formula & symmetry & system & functional & remark & result \\
\hline
Ba2CuN2 & I4/mmm & (100) surface, 4.0 Å film & PBEsol & - & average DOS within approximately ±0.2 eV of the Fermi level 1.146 states/eV per atom \\
MgZr3Co2 & No. 123 & - & PET-OMat-S (machine-learned potential) & - & ΔH_f -0.16 eV atom⁻¹ \\
MoWO6 & P1 & - & N12 & doubtful & isotropic aggregate V_P 5.817 km/s; transverse sound velocity v_t of the polycrystalline aggregate 2.682 km/s; Debye temperature derived from elastic moduli 374.2 K \\
Ag2AuGaF6(010) slab & No. 12 & 12.8-Å-thick slab & HISS & - & ionization potential (IP) 7.98 eV \\